First-principles data

We ran r2SCAN+rVV10 on the etch step (*Si)GeH3 + H2O(g) → *SiH + GeH3(OH)(g) (H2O breaking the last Ge-Si back bond) on H-terminated Si(111) (one H per surface Si atom) (A_cell = 1.15 nm²) and found that its ΔZPE‡ (relative to the adsorbed state) is 0.03 eV, its ZPE correction to the transition-state energy relative to the separated reactants is 0.04 eV, its zero-point energy correction to the adsorption energy prior to reaction is 0.01 eV and its ZPE correction to the reaction energy (separated reactants → separated products) is -0.01 eV.